Formula, System, Functional, Effective coordination number of N, Mean bond length of N [Å]
layered hexagonal (held flat) AlN with Mg on 16.7% of the cation sites and Hf on 16.7% of the cation sites, "clamped to the wurtzite phase's (0001) plane at 0% biaxial strain, one quasi-random Al32Mg8Hf8N48 cell", r²SCAN+rVV10, 3.6, 1.894
"N-substituted o-Hf₀.₅Zr₀.₅O₂ (Pca2₁, polar) with N on 3.12% of anion sites and compensating vacancies on 1.56% of O sites", "(111) thin film under +2% biaxial strain, one quasirandom Hf₁₆Zr₁₆O₆₁N₂ supercell", r²SCAN+rVV10, 3.8, 2.138